DFT results

compound & space group & system & functional & result \\
\hline
cubic SnRuVTi(110) surface & F4̄3m & 4.4 Å film & r2SCAN & work function 4.27 eV \\
monoclinic Sn₂Ge₉Si & Cm & lead-for-tin substitution (next to 4 Ge), 1 in 4 & HISS & calculated widest gap near the Fermi level 0.204 eV; calculated gap between filled and empty levels 0.204 eV \\
orthorhombic PtNiSi₂ & Pmn2₁ & - & PBEsol & formation energy -0.65 eV per atom \\
L10 CuAu & P4/mmm & cadmium-for-gold substitution, 1 in 16 & LDA & density of states within about 0.4 eV of the Fermi level 0.289 states/eV per atom \\
cubic Sn₂Sc₆O(111) surface & Fm3̄m & 5.1 Å film & LDA & density of states within about 0.2 eV of the Fermi level 1.441 states/eV per atom \\
tetragonal AlCu₂(001) surface & I4₁/amd & 16.7 Å film & EAM (force field) & surface energy 1.37 J/m² \\
tetragonal Cu₃Ti₅ & P4/mmm & - & r2SCAN & lattice constant a 2.896 Å; lattice constant c 14.25 Å \\
cubic GaAgPtMg & F4̄3m & - & HISS & density of states within about 0.2 eV of the Fermi level 0.241 states/eV per atom; mean Fermi velocity 13.71 10⁵ m/s \\